Simulation summary

UMnMgO<sub>6</sub> (P4<sub>2</sub>nm); r2SCAN+U; number of 3d electrons per manganese atom in filled states: 4.7; normalized first moment of the occupied Mn 3d projected density of states about the VBM: -3.97 eV; number of 6d electrons per uranium atom in filled states: 1.6; normalized first moment of the occupied U 6d projected density of states about the VBM: -3.72 eV; number of 5f electrons per uranium atom in filled states: 2.4; normalized first moment of the occupied U 5f projected density of states about the VBM: -2.07 eV
delafossite CuYO<sub>2</sub> (R-3m); r2SCAN shifted to the HSE06 gap; refractive index at 589 nm (E ⊥ c): 2.19; n<sub>c</sub>(589 nm): 2.01